DFT results

Compound  Space group  Theory  Lattice thermal conductivity in its best direction at 300 K by the Boltzmann equation in r2SCAN [W/(m K)]
Sr2SbBr  R-3m  r2SCAN+rVV10  0.95